First-principles data

Crystal, Case, Theory, Remark, A_iso(²⁹Si) [MHz], ²⁹Si anisotropic hyperfine parameter b (with A∥ = a + 2b) [MHz]
Si, "V_Si-C_Si pair, charge +1, spin 1/2, about C3v symmetry, nucleus: Si with 1 C at 1.91 Å and 3 Si at 2.38 to 2.41 Å, 1.91 Å from the atom with the most spin, mean of 3 alike", PBEsol on HSE06 geometries, sensitive to the k-mesh; the isotropic part lacks core polarization, 12.7, -0.47